Compound	Space group	Case	Method	Remark	Result
LiLa4Ti3O12	P-1	-	r2SCAN meta-GGA	-	mean density of states in a window of roughly ±0.4 eV centred on E_F 0.182 states/eV per atom; DOS spin polarization near E_F 61.70 %; largest local magnetic moment (spin contribution) 0.418 μB
Ga₂Ni₄Sr	I4/mcm, No. 140	-	PBEsol+DMFT	-	largest persistent d-electron local moment in the paramagnet 0.089 μB; maximum short-time (τ = 0) d-shell moment 0.979 μB; mass enhancement m*/m 1.375
RuMoNb₂	P4/mmm, No. 123	neutral Mo vacancy, supercell of 32 atoms	HSE06 hybrid DFT	-	mean density of states in a window of roughly ±0.4 eV centred on E_F 0.352 states/eV per atom
Al₅CuCo₄	C2/m, No. 12	-	DFT-LDA	-	calculated bandgap energy 0.00 eV
Ni₇Ca₃Si₂	R-3m, No. 166	-	HSE06 hybrid DFT	-	calculated bandgap energy 0.00 eV
AuNiMn₄N₂	P-6m2, No. 187	-	r2SCAN meta-GGA	-	net spin moment 1.62 μB/atom
Ni₅Pd₃Ge₄	Pm, No. 6	Pt-on-Pd substitution (site 1 of 3), substitution level 1/6	optB88-vdW	doubtful: it includes the strain energy of another functional's geometry	ΔE_sub 0.11 eV
ordered Mg₀.₃₇₅Cd₀.₃₇₅Zn₀.₂₅O	Amm2, No. 38	neutral Zn-on-Cd antisite defect (site 1 of 2), supercell of 32 atoms	LC-ωPBE	-	calculated largest E_g near the Fermi energy 7.170 eV; calculated HOMO-LUMO gap 7.170 eV
Sc2Pt4AlSi	Amm2	Zn substituting for Pt (next to 2 Al, 4 Pt, 4 Sc and 1 Si), 1 in 24	HSE06 hybrid DFT	-	ΔE_sub 1.50 eV
Al₄Fe₅Cr (101) surface	P4/mmm, No. 123	11.0 Å thick film	DFT (PBEsol)	doubtful	electron work function 4.11 eV
Sc₃PTe	P-1, No. 2	neutral Sc vacancy (site 3 of 3), supercell of 30 atoms	DFT (PBEsol)	-	mean density of states in a window of roughly ±0.4 eV centred on E_F 0.829 states/eV per atom
PdCo₃	-	(0001)-oriented film, thickness of about 8 Å, with substitution of the outermost Pd by W	TM	-	mean density of states in a window of roughly ±0.2 eV centred on E_F 1.181 states/eV per atom; DOS spin polarization near E_F -39.49 %; largest local magnetic moment (spin contribution) 1.422 μB
tetradymite-type Sb₂SeTe₂	-	Pb-on-Sb substitution, substitution level 1/14	PET-OMat-S+D3(BJ) (machine-learned potential)	-	ΔE_sub -0.44 eV
Mo₄Ta₅Hf	P4/mmm, No. 123	-	HISS	-	calculated bandgap energy 0.00 eV
Ga₃PdSr₂ (11-20) surface	P-6m2, No. 187	8.7 Å thick film	DFT (PBEsol)	-	mean density of states in a window of roughly ±0.2 eV centred on E_F 0.723 states/eV per atom
Mg₄N₂HF	Imma, No. 74	-	LDA (VWN)	-	effective mass of electrons 0.73 mₑ
Co8N	Fm-3m	(111) surface, 4.1 Å film	PBEsol+SOC	-	electron work function 5.27 eV
AlZn₂Te₄	P-42m, No. 111	-	HSE06 hybrid DFT	-	mean density of states in a window of roughly ±0.4 eV centred on E_F 0.504 states/eV per atom
RhMnTiHf (110) surface	P4mm, No. 99	10.9 Å thick film	r2SCAN+rVV10	doubtful	mean density of states in a window of roughly ±0.2 eV centred on E_F 0.513 states/eV per atom; DOS spin polarization near E_F -28.66 %; largest local magnetic moment (spin contribution) 3.541 μB
Cu₂Pd₆Ge	C2/m, No. 12	-	HSE06 hybrid DFT	-	mean density of states in a window of roughly ±0.4 eV centred on E_F 0.314 states/eV per atom
CuAuSn	F-43m	(110) surface, 10.7 Å film	TM	doubtful	mean density of states in a window of roughly ±0.2 eV centred on E_F 0.404 states/eV per atom
Co₃Fe₂ (10-11) surface	R-3m, No. 166	4.2 Å thick film	DFT-LDA	not the ground state	net spin moment 2.07 μB/atom
In₂Si₂O₇	C2/m, No. 12	Nb-on-Si substitution, 25% Nb doping	HSE06 hybrid DFT	doubtful: the result may have an error that comes from the set-up or the analysis	calculated largest E_g near the Fermi energy 3.341 eV; calculated HOMO-LUMO gap 0.780 eV
AlCuNiNb	I-4m2, No. 119	-	r2SCAN+rVV10	-	mean density of states in a window of roughly ±0.4 eV centred on E_F 0.513 states/eV per atom
V₃Se₂S₂	Cm, No. 8	-	r2SCAN meta-GGA	-	net spin moment 0.29 μB/atom
SnHgAg₂Se₂Te₂	Fmm2, No. 42	-	rev-vdW-DF2	-	mean density of states in a window of roughly ±0.4 eV centred on E_F 0.171 states/eV per atom
La3IrPt2	C2/m	-	r2SCAN+SOC	-	mean density of states in a window of roughly ±0.4 eV centred on E_F 0.571 states/eV per atom
AuAgCs₂Cl₂Br₄	I4/mmm, No. 139	-	r2SCAN meta-GGA	-	effective mass of electrons 0.32 mₑ
Ti₄SiBi₂ (101) surface	I4/mcm, No. 140	11.1 Å thick film	optB88-vdW	-	mean density of states in a window of roughly ±0.2 eV centred on E_F 1.075 states/eV per atom
Fe2PtNi4	Cm	-	HSE06 hybrid DFT	-	mean density of states in a window of roughly ±0.2 eV centred on E_F 0.254 states/eV per atom; DOS spin polarization near E_F -20.14 %; largest local magnetic moment (spin contribution) 3.487 μB
GaZr₄Si	-	(101)-oriented film, ≈8-Å-thick layer with the outermost Ga substituted by Cd, indices in the ordered crystal's lattice basis	HSE06 hybrid DFT	-	electron work function 3.62 eV
Al₃CuTi₄	P3m1, No. 156	Ga-on-Al substitution (next to 9 Al and 3 Cu), substitution level 1/12	GAM	-	ΔE_sub -0.22 eV